DFT results

## Im-3m Cs(110) on P63mc InN(11-20)
r2SCAN+rVV10 results
minimum interfacial distance: 2.82 angstrom
interface dipole: -2.11 eV

## L12 CuAu<sub>3</sub>(100)/orthorhombic Sr<sub>3</sub>Sn<sub>2</sub>O<sub>7</sub>(100) junction
r2SCAN+rVV10 results
minimum interfacial distance: 1.86 angstrom
interface dipole: 2.34 eV

## Fm-3m ZrN(100) on Pbcn AlTaO4(010)
r2SCAN+rVV10 results
minimum interfacial distance: 2.09 angstrom
interface dipole: -0.86 eV

## bcc Ta(110)/cubic AlAs(110) junction
r2SCAN+rVV10 results
minimum interfacial distance: 2.61 angstrom
interface dipole: 0.48 eV